DFT results

O interstitial in amorphous In₂O₃, site hosting a peroxide (O–O) dimer at q = 0, O neighbours In at 2.15, 2.40 Å and O neighbours In at 2.20, 2.23, 2.26 Å, n-type limit with E_F at the CBM, O chemical potential from ½O₂ by DD-PBE0 (remark: a learned potential made the glass; not checked against measurements, and a related check on crystals missed; one site in one model) => E^f (q = -2) -0.59 eV
near-interface V_Si in the Hf₀.₅Zr₀.₅O₂/SiO₂/Si(001) gate stack, interface 1 (upper (001) face of Si, against SiO₂), 7.2 Å into the Si, site coordinated by 4 Si, E_F at VBM of Si, Si reference by HISS (remark: one site in one model; not checked against measurements) => defect formation energy E_f for q = -2 6.81 eV
CCHCCC adsorbed on Al/Ru-terminated RuAl(110) by rev-vdW-DF2 (remark: this method missed its lab check) => formation energy ΔE_f with respect to gaseous CH₄ and H₂ 6.97 eV
CH2OH adsorbed on Mo(110) precovered with 6.2 I per nm², 1.12 nm² cell by RPBE//rev-vdW-DF2 (remark: the same calculation in rev-vdW-DF2 missed its lab check on clean surfaces) => formation energy referenced to gas-phase CH₄, H₂O and H₂ 2.50 eV, coverage-induced change in adsorption energy from the clean surface (positive if weaker) 1.16 eV
BHOC(CF3)(CHC(CF3)(O)) adsorbed on Rh(100) by r2SCAN+rVV10//rev-vdW-DF2 (remark: the same calculation in rev-vdW-DF2 missed its lab check; some starts fell apart, so it may be short-lived) => formation energy referenced to gas-phase BH₃, H₂O, CH₄, HF and H₂ 5.71 eV
nitrogen substituting for oxygen in amorphous indium gallium zinc oxide (In:Ga:Zn = 4:1:1), O site originally coordinated by three In at 2.04, 2.09 and 2.12 Å, Fermi level at the CBM, relative to ½N₂ and ½O₂ by HSE06 (relaxed in HSE06) (remark: a learned potential made the glass; not checked against measurements, and a related check on crystals missed; one site in one model) => E^f (q = +1) 4.86 eV
CH3CHI adsorbed on Ru(0001) precovered with 2.9 PF3 per nm², 1.02 nm² cell by rev-vdW-DF2 (remark: this method missed its lab check on clean surfaces; an adsorbed state may be short-lived) => formation energy referenced to gas-phase CH₄, HI and H₂ 1.81 eV, coverage-induced change in adsorption energy from the clean surface (positive if weaker) -0.07 eV
SiH2I adsorbed on Si-terminated IrSi(011) (axes b < a < c) precovered with 4.4 PF3 per nm², slab cell with a surface area of 1.57 nm² by optB88-vdW//rev-vdW-DF2 (remark: the same calculation in rev-vdW-DF2 missed its lab check on clean surfaces; an adsorbed state may be short-lived) => formation energy referenced to gas-phase SiH₄, HI and H₂ -0.94 eV, coverage-induced change in adsorption energy from the clean surface (positive if weaker) 1.52 eV